Simulation summary

crystal & symmetry & case & functional & remark & electron affinity (EA) [eV] \\
\hline
orthorhombic GeS$_{2}$ & Fdd2, #43 & (010) surface, 9.4 Å slab & vdW-DF3-opt2 & - & 4.9 \\
Ni$_{2}$PtF$_{8}$ & - & (001) surface slab, thickness ≈ 8 Å, indices referred to the ordered cell, Cl substituted for the outermost F & AM05 & - & 6.1 \\
tetragonal MgAg$_{2}$SiTe$_{4}$ & I$\bar{4}$2m, #121 & (100) surface, 6.3 Å slab & HSE06 & doubtful: the cells may differ in a second way, such as a distortion that only some of them made, so their differences needn't come from the stated change & 3.3 \\
HfSnO4 & P2/c & (010) surface, 11.5 Å film & PBEsol & - & 4.5 \\